perovskite InCrO3 | r2SCAN+U | elastic constant C11 410 GPa | elastic constant C12 132 GPa | elastic constant C13 171 GPa | elastic constant C22 299 GPa | elastic constant C23 135 GPa | elastic constant C33 353 GPa
Ba(O2)3 (space group C2/c) | DFT (r2SCAN) | occupation n_5p per Ba atom 6.0 | occupied Ba 5p band centre relative to the VBM -12.18 eV | occupation n_2p per O atom 4.0 | occupied O 2p band centre relative to the VBM -5.15 eV
BaNiPaSe4 (space group P21/m) | r2SCAN+rVV10 | absolute value of the nuclear quadrupole coupling constant of nickel 25.3 MHz | Ni NQR frequency ν_NQR (highest line) 12.8 MHz
Br2 Cl2 Cu1 Fe1 (space group C2) | r2SCAN+U+rVV10 | energy above the convex hull 92 meV per atom | volumetric mass density 3.76 g/cm3
MnNb2O6 (manganese(II) niobate) (space group C2/m) | r2SCAN+U | electron mass parallel to the b-axis 0.85 m₀ | conduction-band effective mass along the bc-plane normal 4.4 m₀ | c-axis electron effective mass 20 m₀
Al3 Mg1 Sc4 (space group P4/mmm) | DFT (r2SCAN) | atomic volume 20.0 A^3/atom
Be1 F6 Hg1 Rb1 (space group C2) | DFT (r2SCAN) | enthalpy of formation -2.40 eV per atom
Cl1 H4 Tl1 (space group C2/m) | r2SCAN+rVV10 | mean Bader basin volume V_Bader of Tl 32.1 Å³ | mean Bader basin volume V_Bader of H 8.7 Å³ | mean Bader basin volume V_Bader of Cl 32.5 Å³
Au1 Ni1 Zn3 (space group P2_1/m) | DFT (r2SCAN) | atomic volume 13.8 A^3/atom
Cs1 Pa2 S5 (space group Immm) | r2SCAN+rVV10 | minimum Pa–S interatomic distance 2.65 Å | minimum Cs–S interatomic distance 3.46 Å
Tl2Mg(SO4)2·6H2O (space group P21/c) | r2SCAN shifted to the HSE06 gap with spin–orbit coupling | direct absorption edge (α = 1 μm⁻¹) 5.90 eV | calculated onset–gap separation (E_onset − E_gap) 0.12 eV | direct absorption edge (α = 10 μm⁻¹) 6.08 eV | absorption coefficient at 589 nm from direct transitions 0.00 per μm | ideal solar cell efficiency η (thickness L = 0.5 μm, direct absorption) 0.0 %
RbMnRuAs2 (space group I-4m2) | DFT (r2SCAN) | g(EF) 0.52 per eV per atom